HSE06 ΔSCF on r2SCAN geometries gives a Sb dopant on a Sn site (Sb_Sn) in rutile tin(IV) oxide [P4_2/mnm] (charge +1, atom: Sn with 6 O at 2.05 to 2.11 Å, 3.2 Å from the defect) (remark: such values missed their lab check, which had only other elements) a binding-energy shift of the Sn 3d photoemission peak from its position in the defect-free material of 0.50 eV.